Simulation summary

With Stillinger-Weber (force field), we obtain for Cd₂Zn₃S₂Se₃ in Imm2, No. 44 a polycrystalline shear modulus in the Voigt-Reuss-Hill approximation of 29.60 GPa, an E_Hill of 77.34 GPa, a polycrystalline Poisson's ratio ν (Hill average) of 0.306, an isotropic aggregate VP of 4.551 km/s, a transverse elastic wave velocity in the polycrystal of 2.404 km/s and a θD^el of 279.7 K. With DFT-LDA, we obtain for MoNiAl₂ intermetallic in P4mm, No. 99 an enthalpy of formation of -0.2 eV/atom. With hybrid DFT (HSE06), we obtain for MgGaAlS3Te in P1 a calculated VBM–CBM gap of 3.2 eV. With hybrid DFT (HSE06), we obtain for potassium rhodium fluoride (KRhF₆) in R3̄, No. 148 a calculated VBM–CBM gap of 2.0 eV. Calculations on Rb₄SSe in P4/mmm, No. 123 (under biaxial strain of +1% in the (001) plane, other dimensions fixed) with GAM yield a minimum optical phonon frequency ω_min at the Γ point (imaginary modes negative) of 46.59 cm-1, a mean electronic dielectric constant ε∞ of 3.276, a long-wavelength index of refraction (isotropic average) of 1.810 and a linear birefringence (e-ray index minus o-ray index) of 0.000. Calculations on Ti₆InGa intermetallic in P6̄m2, No. 187 with DFT (PBEsol) yield a DOS within ~0.2 eV of EF of 0.963 states/eV per atom, a polycrystalline shear modulus in the Voigt-Reuss-Hill approximation of 51.09 GPa, an E_Hill of 134.6 GPa, an elastic stiffness c11 of 188.6 GPa, an elastic stiffness c12 of 100.2 GPa and an elastic stiffness c13 of 71.99 GPa. With DFT (r2SCAN), we obtain for francium potassium yttrium bromide (Fr₂KYBr₆) in Fm3̄m, No. 225 (remark: doubtful) a hole conductivity effective mass (directional harmonic mean) of 1.846 m_0. With MACE-MPA-0 (machine-learned potential), we obtain for LaCu₂BiO₂Se₂ in P4mm, No. 99 (remark: without LO-TO splitting) a highest phonon wavenumber at q = 0 (without LO–TO splitting) of 377 cm-1. With hybrid DFT (HSE06), we obtain for In2Al2PAs3 in P3m1 (+2.4% biaxial strain in the (10-10) plane, other dimensions held) a minimum optical phonon frequency ω_min at the Γ point (imaginary modes negative) of 45.43 cm-1. With DD-RSH-CAM, we obtain for cesium potassium sodium telluride (CsKNa₂Te₂) in P4mm, No. 99 a calculated smallest direct gap of 3.353 eV. With rMS-RPBEl, we obtain for Ga₄AsSb₃ in Pmm2, No. 25 a calculated VBM–CBM gap of 0.0 eV. Measurements on GaAs0.25Sb0.75 (alloy, F-43m) find a band gap of 0.68 eV (polycrystal, 300 K, optical). With MACE-MPA-0 (machine-learned potential), we obtain for Zn₂GaAl intermetallic in C2/m, No. 12 (at a pressure of 16 GPa) a minimum optical phonon frequency ω_min at the Γ point (imaginary modes negative) of 72.30 cm-1. With hybrid DFT (HSE06), we obtain for Zr2MoCu in P4/mmm a calculated VBM–CBM gap of 0.0 eV. Calculations on potassium cadmium zinc fluoride (K₂CdZnF₆) in Fm3̄m, No. 225 with PET-MAD-S 1.6 (machine-learned potential) yield a minimum optical phonon frequency ω_min at the Γ point (imaginary modes negative) of -69.58 cm-1. Calculations on InAl₂GaAs₂Sb₂ in Pm, No. 6 with QSGW yield a calculated smallest direct gap of 1.134 eV. Calculations on Mg2HfZrN4 in P2/m with DFT (PBEsol) yield a bulk modulus of 190 GPa. With PBEsol on HSE06 bands + SOC, we obtain for inverse perovskite Sr₃NSb (ε_biax = -2% in the (001) plane) a one-third of the trace of the electron mobility tensor at 300 K of 154.2 cm²/(V s), an electron mobility (strain-plane average, 300 K) of 103.8 cm²/(V s), an electron mobility perpendicular to the strained plane at 300 K of 254.8 cm²/(V s), a hole mobility μh at 300 K (averaged over directions) of 154.6 cm²/(V s), an in-plane averaged hole mobility μh (strained plane, T = 300 K) of 176.3 cm²/(V s) and an out-of-plane hole mobility at 300 K (normal to the strain plane) of 111.1 cm²/(V s). With revPBE0, we obtain for MgCu2GeSe4 in I-42m (+3% uniaxial strain along [001], other dimensions held) a calculated smallest direct gap of 1.773 eV. Calculations on Al₄NP₂As in Pmm2, No. 25 (uniaxial [001] strain of +1%) with DFT-LDA yield a strain energy of 0.382 meV/atom and a σ (uniaxial, tension positive) of 0.755 GPa. Calculations on Ag₄Sn intermetallic in C2/m, No. 12 with DFT (PBEsol) (remark: without LO-TO splitting) yield a highest phonon wavenumber at q = 0 (without LO–TO splitting) of 143 cm-1. With optB88-vdW, we obtain for copper cadmium aluminum sulfide (CuCdAlS₃) in Cm, No. 8 (ε_biax = +2% in the (001) plane) a V/N of 22 A^3/atom. With PBEsol+D3(BJ)-ATM, we obtain for NaAlAsH in P63mc a bulk modulus of 41 GPa. With PBEsol0, we obtain for Cs₂MoOF₅ in I4mm, No. 107 a polycrystalline shear modulus in the Voigt-Reuss-Hill approximation of 5.60 GPa, an E_Hill of 14.93 GPa, an elastic stiffness c11 of 23.61 GPa, an elastic stiffness c12 of 11.31 GPa, an elastic stiffness c13 of 10.91 GPa and an elastic stiffness c33 of 20.67 GPa. Calculations on WNi₄Cu intermetallic in F4̄3m, No. 216 with MACE-MPA-0 (machine-learned potential) yield an isotropic aggregate VP of 5.966 km/s, a transverse elastic wave velocity in the polycrystal of 3.094 km/s and a θD^el of 453.8 K.